Simulation summary

IrNbBa2O6 (Fm-3m, #225), Rb atom occupying a Ba lattice site, 1 in 6 by DFT-PBEsol (remark: doubtful: two programs disagree under PBEsol) → substitution energy 2.99 eV